Simulation summary

According to Boltzmann equation in the hybrid HSE06, AgHg2GaS4 (I-42m) (temperature: 300) has an average κ$_L$ at 300 K (HSE06, BTE) of 0.78 W/(m·K), a lowest principal lattice thermal conductivity (LTC) at 300 K from an HSE06 phonon BTE calculation of 0.71 W/(m·K), a HSE06 Boltzmann-transport lattice thermal conductivity anisotropy (highest/lowest direction) at 300 K of 1.15, a HSE06-BTE average phonon linewidth normalized by frequency at 300 K of 4.58 % and an off-diagonal share of the lattice thermal conductivity at 300 K in an HSE06 BTE calculation of 14.65 %.